With r2SCAN+rVV10, we obtain for Pt3 Ta2 Te5 [Pnma] (NM calculation) a ρ_calc of 10.66 g/cm^3, a cohesive energy of 5.19 eV atom⁻¹ and a D(EF) of 0.146 per eV per atom.
With r2SCAN+U+rVV10, we obtain for Fe3 I5 S2 [I4̄] a maximum local magnetic moment of 3.73 Bohr magnetons, a saturation magnetization of 0.00 T and an energy of the lowest non-ferromagnetic order relative to the ferromagnetic state of -181 meV per magnetic atom.
Calculations on Ge8 In1 Rb7 Te12 [R3] with r2SCAN+rVV10 yield a net magnetic moment μ of 0.0 μ_B/atom.
Calculations on Lu2 O5 V1 [Pnma] with r2SCAN+U yield a volume of 13 Å³ per atom.